DFT results

Calculations on breakdown of CCHCHC(CC)CC already adsorbed on ruthenium (10-11) into CCHCHCCC* and C2* with rev-vdW-DF2 (remark: not checked against measurements) yield a reaction energy (each species adsorbed separately) of -0.36 eV. Calculations on the scandium interstitial in diamond cubic Si (charge +1, spin 1, about C3v symmetry, nucleus: Si with 4 Si at 2.31 to 2.44 Å and 1 Sc at 2.55 Å, 2.55 Å from the atom with the most spin) with HSE06 (remark: the ground state is unsure; the isotropic part lacks core polarization) yield an isotropic ²⁹Si hyperfine coupling a of 6.09 MHz and an axial ²⁹Si hyperfine coupling b (A∥ = a + 2b) of 0.17 MHz. Calculations on the boron–fluorine complex (B_Ga–F_N) in wurtzite GaN (space group P63mc, hexagonal) (charge +2, Cs symmetry, local vibrational mode: the highest of 9) with r2SCAN yield a share of the mode's kinetic energy (on the defect's B) of 0.67, a share of the mode's kinetic energy (on an N 1.52 Å from the defect's B) of 0.15, a share of the mode's kinetic energy (on an N 1.53 Å from the defect's B, the higher in share of 2 such) of 0.10, a share of the mode's kinetic energy (on an N 1.53 Å from the defect's B, the lower in share of 2 such) of 0.02 and an angle of the motion from the c axis (for the defect's B) of 83 degrees. With transition-state theory on rev-vdW-DF2//r2SCAN+rVV10, we obtain for the reaction [CH3O3S]* + Hf(NMe2)4 → NMe2* + [CH3O3S]Hf(NMe2)3 (Hf(NMe2)4 = tetrakis(dimethylamido)hafnium) at a full inhibitor layer of methanesulfonic acid (bound by MeSO3H + OH* → CH3SO3* + H2O; 3.4 per nm²) on amorphous SiO2 with 4.1 OH per nm² (1.45 nm² cell, gas at 10 Pa) (remark: not checked against measurements; an unconfirmed saddle; one patch of a glass that a learned potential made; the separated products may be too high; the slab has a lower form; with estimated vibrations) a log10 of the net rate per site in s⁻¹, ignoring competing reactions (150 °C) of -8.3, a log10 of the net rate per site in s⁻¹, ignoring competing reactions (250 °C) of -7.7 and a log10 of the net rate per site in s⁻¹, ignoring competing reactions (350 °C) of -7.3. With harmonic transition-state theory on RPBE//rev-vdW-DF2, we obtain for the reaction Ni(acac)2* → Ni(CH3C(O)CC(CH3)O)(acac)* + H* on Al/Ni-terminated NiAl(110) precovered with 7.3 CH3 per nm² (1.64 nm² cell, acac: acetylacetonate) (remark: may be too fast, as any rise to the separated fragments isn't counted; the reactant is unbound in this method, so this means little) a log10 of the forward rate constant in s⁻¹ (200 °C) of -27.2, a log10 of the forward rate constant in s⁻¹ (300 °C) of -20.5 and a log10 of the forward rate constant in s⁻¹ (400 °C) of -15.8. With RPBE ΔSCF on r2SCAN+rVV10 geometries, we obtain for a B atom (bonded to 4 H and B) of intact adsorbed B2H6 on bare TiSi2 (001) substrate (C54 phase) (surface coverage 0.64 nm⁻²) (remark: its lab check passed, but had no case like this; the thin slab distorts; the surface is metastable, as it has a lower form; at best metastable, as a reacted form is lower; a charge-transfer final state, so the main line may lie higher) a core-level B 1s binding energy (from the Fermi level, calibrated to one measured line) of 189.80 eV. With PBEsol on HSE06 geometries, we obtain for an oxygen–zirconium divacancy (V_O–V_Zr) in HfZrO4 (space group Pc, monoclinic) (polar orthorhombic phase, Hf and Zr in alternate (001) planes, charge -1, spin 1/2, on the O site with 1 Hf and 2 Zr at a mean 2.11 Å, about C1 symmetry, nucleus: O with 2 Hf at 2.09 Å, 1 O at 2.21 Å and 1 Zr at 2.73 Å, with the most spin) (remark: this charge is never the stable one) an isotropic ¹⁷O hyperfine coupling a of -24.5 MHz, an axial ¹⁷O hyperfine coupling b (A∥ = a + 2b) of -87.2 MHz, a quadrupole coupling eQVzz/h of ¹⁷O of -8.51 MHz and a net spin on the atom (in its Voronoi cell) of 0.572 electrons. Calculations on a Cl atom (bonded to Al; accepting 2 H bonds from O; one of 2 alike) of intact adsorbed AlMeCl2 on hydroxylated α-Al2O3(0001) surface with 15.3 bridging OH groups per nm² (surface coverage 0.73 nm⁻²) with PBEsol ΔSCF on r2SCAN+rVV10 geometries (remark: its lab check passed, but had no case like this) yield a core-level Cl 2p3/2 binding energy (from the vacuum level of the adsorbate-free surface, calibrated to one measured line) of 203.45 eV. Calculations on the reaction Mo((CH3)3CN)2* → Mo((CH3)3CN)* + (CH3)3CN* on Mo(110) with harmonic transition-state theory on RPBE//rev-vdW-DF2 (remark: a ligand is bound by another atom than usual; the saddle is mainly another motion than the bond's breaking) yield a log10 of the forward rate constant in s⁻¹ (200 °C) of 10.0, a log10 of the forward rate constant in s⁻¹ (300 °C) of 10.6 and a log10 of the forward rate constant in s⁻¹ (400 °C) of 11.0. With r2SCAN+rVV10, we obtain for an O vacancy near the interface of amorphous SiO2 on monolayer MoS2 (1.8 Å into the amorphous SiO2 from interface 1, at a site bonded to 2 Si) (remark: one site in one model; includes a wider rearrangement of the stack; not converged with the cell's size; the same calculation in HSE06 missed its lab check) a transition level above valence band of monolayer MoS2 (+2/0) of 0.24 eV. Calculations on an O atom (bonded to 1 In, 1 Ga and 1 Zn; 2.68 Å from the defect) at an O vacancy holding two H (charge +2; as one H on metal and a hydroxyl; the missing O was bonded to 1 Ga and 2 Zn; nearest metals Ga at 2.1 Å, Zn at 2.2 Å, Zn at 2.5 Å, Zn at 3.3 Å and Ga at 3.9 Å) in low-density non-crystalline InGaZnO4 (mass density 5.53 g/cm³) with r2SCAN (remark: such values missed their lab check; a learned potential made the glass) yield a quadrupole coupling C_Q of ¹⁷O of 4.65 MHz and a field-gradient asymmetry η of 0.74. With HSE06 (relaxed in HSE06), we obtain for interstitial O in amorphous In-Ga oxide (In:Ga = 2:1) (at a site where it rests at charge 0 as a peroxide ion, with O bonded to In at 2.18 Å, In at 2.23 Å, In at 2.26 Å, and O bonded to In at 2.17 Å, In at 2.43 Å, In at 2.56 Å) (remark: a learned potential made the glass; not checked against measurements, and a related check on crystals missed; the RPA puts such levels lower in energy; one site in one model) a transition level below conduction band (0/-2) of 0.80 eV.